crystal, symmetry, system, method, remark, result
non-defective Si-O bond near the SiO₂-on-GaN interface (polar faces), -, "1.3 Å into the amorphous SiO2 from interface 1, the Ga face, (0001), of GaN against SiO2, total charge 0, reaction: among the atoms of Si-O + HCl, a step that breaks O-H and forms O-H", r2SCAN+rVV10, one path at one site in one model; not checked against measurements, reaction energy (negative = exothermic) -0.20 eV
bare wurtzite ZnO(10-10), -, "Si atom (in C4H13N2Si; bonded to H and 2 N, and to O of the surface) of the adsorbed product of the step SiH(NMe2)3 → SiH(NMe2)2* + NMe2*, coverage 0.75 per nm²", PBEsol ΔSCF on r2SCAN+rVV10 geometries, "its lab check passed, but had no case like this; the product may have lower forms", "Si 2p3/2 BE (vs. E_vac of the adsorbate-free surface, one-point calibration to experiment) 107.04 eV"
"initially bare Au(100), after adsorbing 3.0 Cl per nm²", -, 1.34 nm² cell, r2SCAN+rVV10, from a provisional projection, "initial-state average ICOHP of the back bonds to Au left unbroken, for surface Au that gains 1 added Cl neighbours -0.71 eV; final-state average ICOHP of the unbroken back bonds to Au of surface Au atoms having 1 added Cl neighbors -0.63 eV"
a-GaZnO (Ga:Zn = 1:2), -, "Ga atom (bonded to 5 O at 1.86 to 2.04 Å), pristine, quenched model 6", r2SCAN with semicore states, "such values missed their lab check; a learned potential made the glass; the sign means little, as η is near 1", C_Q(⁷¹Ga) -9.2 MHz
TiGe2, Fddd, "slip by 1/2[01-1] on (011), between atomic planes 2.18 Å apart, axes b < a < c", PBEsol on r2SCAN geometries, not checked against measurements, unstable SFE with out-of-plane relaxation only 1430 mJ/m²
hexagonal gallium mononitride, -, "interstitial F atom adjacent to Cd replacing Ga (Fᵢ–Cd_Ga), charge -1, spin 1/2, about C1 symmetry, nucleus: F with 3 Ga at 1.99 to 2.17 Å, 1 N at 2.24 Å and 1 Cd at 2.37 Å, part of the defect, 2.24 Å from the atom with the most spin", DD-PBE0 on HSE06 geometries, -, isotropic ¹⁹F hyperfine coupling constant 87.4 MHz; ¹⁹F dipolar hyperfine coupling T (A∥ = A_iso + 2T) 98.9 MHz; net unpaired spin inside the atomic Voronoi polyhedron 0.046 electrons
clean Rh(111) surface, -, "band of the rock of CH3 bonded to C (mixed with the wag of CH2 bonded to C and Zn; the 2nd highest in wavenumber of 4 such; one mode per cell) at the reacting site after the step ZnEt2 → ZnEt* + Et*, 1.0 nm² per periodic cell", r2SCAN+rVV10, not checked against measurements; the product may have lower forms, per-cell infrared absorption intensity for light polarized normal to the surface 50 km/mol
a-In–Ga–Zn–O with cation ratio In:Ga:Zn = 2:1:2, -, "Ga atom (with a share of the trapped electrons; neighbours O at 1.85, 1.85 and 1.91 Å; nearest metal Zn at 2.72 Å; 1.6 Å from the defect) at an O vacancy (charge 0; the missing O was bonded to 1 In, 1 Ga and 1 Zn; nearest metals Ga at 1.6 Å, In at 1.6 Å, Zn at 2.0 Å, In at 3.3 Å and Zn at 3.4 Å)", DFT-r2SCAN, not checked against measurements; a learned potential made the glass; with the core hole its sign may differ, "initial-state gallium 1s core-electron binding energy minus its mean value in the film without defects 0.40 eV; Ga 1s BE shift (initial state only, same atom, defective minus pristine) 0.34 eV"
wurtzite ZnO with Co on 8.33% of the cation sites, -, "stress-free, one quasi-random Zn44Co4O48 cell, uniform polarization reversal through the layered hexagonal structure", r2SCAN+rVV10, -, transition-state cell volume normalised by the number of cation sites 22.40 Å³; c/a ratio at the transition state 1.305
amorphous Si3N4 with 4.3 NH2 and 4.3 NH per nm², -, "etch step (*N)Si(OH)3 + H2O(g) → *NH + Si(OH)4(g) (H2O breaking the last Si-N back bond, with a neighbouring group of the surface as the proton's relay; once the site has reacted with 2 H2O), at the Si that starts bonded to O at 1.62, O at 1.64, O at 1.64 and N at 1.75 Å, whose 1.75 Å bond breaks, 1.16 nm² cell", HSE06-D3(BJ)//r2SCAN+rVV10, "not checked against measurements; one patch of a glass that a learned potential made; one site of one small amorphous model; the surface is metastable, as it has a lower form", energy of adsorption before reaction (negative = favourable) -0.58 eV
a-GaZnO (Ga:Zn = 1:1), -, "O vacancy holding one H (charge 0; as H on metal; the missing O was bonded to 2 Ga and 2 Zn; nearest metals Zn at 1.8 Å, Ga at 2.1 Å, Zn at 2.6 Å, Ga at 2.8 Å and Zn at 3.1 Å)", DFT-HSE06, not checked against measurements; a learned potential made the glass; it may ionize in a larger cell, Eq − ½(E_(q−1) + E_(q+1)) (> 0: charge state q never stable) 0.46 eV
amorphous InGaZnO₄ quenched at 3 K/ps, -, "O atom (bonded to 1 In, 1 Ga and 1 Zn; to 1 In, 1 Ga and 2 Zn without the defect; 3.56 Å from the defect) at interstitial H (charge +1; as a hydroxyl; nearest metals Zn at 2.3 Å, Zn at 2.4 Å, Zn at 2.5 Å, Ga at 2.6 Å and In at 2.9 Å)", DFT-r2SCAN, "not checked against measurements; a learned potential made the glass; includes a lasting rearrangement of the glass; without the cell's charged background, about 0.2 eV higher per unit of positive charge; with the core hole its sign may differ", "initial-state oxygen 1s core-electron binding energy minus its mean value in the film without defects -0.16 eV; O 1s BE shift (initial state only, same atom, defective minus pristine) -0.55 eV"
SiO₂/Si(001) (model 2), -, "Si dangling bond (backed by three Si, a model of the Pb1 centre) near the interface, 1.1 Å into the Si from interface 2, total charge 0, reaction: Si• + HF → Si-F + H", HISS, "one path at one site in one model; the released atom ends up bonded, not free; an end point may not be fully relaxed; not checked against measurements", ΔEIS vs. DB⁰ + HF(g) 0.02 eV; ETS relative to neutral DB + HF(g) 1.50 eV
first intermediate in the aqueous cleavage of the Ge-Ge bond of Ge(GeH3)2(OH)-GeH3 (a cluster model of germanium) by HF with H3O⁺, -, "3 further explicit waters, etchant at 1 mol/L, its parts already together, associative path; at this point: adduct", ωB97M-V/SMD//B3LYP-D4, -, Wiberg bond index (WBI) for the Ge-Ge bond to the departing group 0.97; intrinsic atomic orbital partial charge on the central germanium atom 0.44 e; IAO partial charge of the leaving germanium atom 0.30 e; Ge-F Wiberg bond order (new bond) 0.43
reactant complex of the gas-phase abstraction Rh(EtCp)(cod) + CH3 → Rh(cyclo[CH2CH2CHCHCH2CHCHCH])(EtCp) + CH4, -, "doublet; cod: 1,5-cyclooctadiene", ωB97X-D3(BJ), -, ΔS with respect to the free reactants at 298 K and 1 bar -93.5 J/(mol K); net Hirshfeld charge on the first reactant moiety -0.02 e; integrated spin density on the atoms of reactant 1 0.04
gas-phase dissociation WO2(OMe)2 → WO2(OMe) + OCH3, -, -, CCSD(T)//ωB97X-D3(BJ), not checked against measurements, bond dissociation energy (BDE) at 0 K 4.64 eV
Os (osmium), No. 194, "tensile loading in the [2-1-10] direction, uniaxial stress state", DFT-r2SCAN, -, [0001] lateral strain at a longitudinal tensile strain of 13.8% -3.2 %; [0001] lateral strain at a longitudinal tensile strain of 15% -3.6 %
RhSi (rhodium monosilicide), No. 62, "bound S–vacancy pair, with the vacancy on the Rh site,, S coordination: 4 Si + 1 Rh", DFT-r2SCAN, -, minimum S-Si distance 2.19 Å; minimum S-Rh distance 2.38 Å; distance from S to the nearest ideal Rh lattice site (vacant) 0.65 Å
Cl on O's site in amorphous In-Ga-Zn oxide (In:Ga:Zn = 4:2:3), -, "at an O site originally bonded to Ga at 1.82 Å, Zn at 1.97 Å, Zn at 2.02 Å, In at 2.26 Å", DFT-HSE06, a learned potential made the glass; not checked against measurements; one site in one model; includes a lasting rearrangement of the glass, "energy change on filling the oxygen vacancy from ½Cl₂ (charge +2 before and +1 after, Fermi level at the conduction band edge, negative if favourable) -1.37 eV"
hydroxylated α-Al₂O₃(0001) (15.3 bridging OH/nm²), -, "band of the Al-O stretch of OH bonded to two Al (mixed with the Al-O stretch of OH bonded to two Al and Ti; the lower in wavenumber of 2 such; one mode per cell) at the reacting site after the step O-SiMe3* + TiCl4 → O-TiCl3* + SiMe3Cl (earlier: SiMe3(NMe2) binds at O-H and loses NMe2 as HNMe2), 1.4 nm² per periodic cell", r2SCAN+rVV10, the product may have lower forms, d_avg of the bonds involved in the stretching mode 1.836 Å; Cartesian spring constant between the bonded atoms along the internuclear axis 9.1 eV/Å²
a-InGaO (In:Ga = 1:1), -, "In atom (neighbours O at 2.12, 2.15, 2.19, 2.20 and 2.39 Å; H at 1.80 Å; nearest metal In at 3.27 Å; 1.8 Å from the defect) at interstitial H (charge -1; as H on metal; nearest metals In at 1.8 Å, In at 2.1 Å, In at 3.1 Å, Ga at 3.3 Å and Ga at 3.3 Å)", r2SCAN ΔSCF, "not checked against measurements; a learned potential made the glass; usually not the lowest form at this charge; includes a lasting rearrangement of the glass; without the cell's charged background, about 0.2 eV higher per unit of positive charge", In 3d binding energy relative to the average for indium in the defect-free film -0.37 eV
AuAl2, Fm-3m, "P migration by the interstitial mechanism, at rest P takes a site of Au and pushes that atom out, under 1 bar each of PH3 and H2, as if the solution stayed dilute and no compound formed", PBEsol + harmonic transition-state theory on rescaled r2SCAN geometries and vibrations, "not checked against measurements; the lowest interstitial has a host atom off its site, which may take a high barrier to reach; in the undisturbed crystal it would dissolve less, bind to vacancies more strongly and perhaps move faster; reaching this path from the most stable site may cost more", log10 permeability in atoms/(m·s) at 100 °C -9.6; log10 permeability in atoms/(m·s) at 400 °C 5.3; log10 permeability in atoms/(m·s) at 800 °C 12.3
bare Cu(100), -, "ordered monolayer of the phosphonic acid C6H6F9O3P (R-PO(OH)2 → RPO3H* + ½ H2, R = 1H,1H,2H,2H-perfluorohexyl)", rev-vdW-DF2, this kind of calculation missed its lab check, "surface coverage that minimizes the energy per molecule (out of 2.25, 2.63 and 3.16) 2.63 molecules/nm²"
"(K,Nb)-substituted perovskite BaTiO₃ with 4 K_Ba and 4 Nb_Ti in a 8-f.u. cell", -, "one special quasirandom structure, stress-free", HSE06 on r2SCAN+rVV10 geometries, not checked against measurements, ΔE vs. 0.5 BaTiO₃ (perovskite) + 0.5 KNbO₃ (perovskite) 52.4 meV per formula unit